monoclinic Rb2K2PuO6 in C2/m by r²SCAN => splitting of the top two valence bands 0.00 eV
Ac2Fe2Si2C in C2/m by r²SCAN => bulk resistivity times mean free path along the axis where the product is largest 194 ×10⁻¹⁶ Ω m²
tetragonal Hf2SiAs3 in P-4m2 by r²SCAN => unscreened free-carrier plasma energy ħω_p 3.92 eV, minimum principal-axis bare plasma energy ħω_p,min 1.98 eV, lowest volume plasmon energy Ep 19.77 eV, αs (opaque sample) 48 %, visible transmittance T_vis at a film thickness of 10 nm 24 %, spectral width of the indefinite-permittivity range 0.00 eV
MoAlB MAB phase by r²SCAN => closest B–B contact distance 1.81 Å, Al–B nearest-neighbor distance 2.30 Å, Mo–B nearest-neighbor distance 2.35 Å